DFT results

Crystal & Symmetry & Theory & Result \\
\hline
zinc-blende InSb & F-43m & r2SCAN+rVV10 & NN In–Sb separation 2.82 Å \\
CsAgBr2 & Cmcm & r2SCAN+rVV10 & NN Ag–Br separation 2.64 Å; NN Cs–Br separation 3.59 Å \\
La2Ag2O2TeSe & P4mm & r2SCAN & NN La–O separation 2.40 Å; NN Ag–Se separation 2.78 Å; NN Ag–Te separation 2.89 Å \\
Ba2BiAlSe5 & Cmc21 & r2SCAN+rVV10 & NN Al–Se separation 2.35 Å; NN Bi–Se separation 2.73 Å; NN Ba–Se separation 3.24 Å \\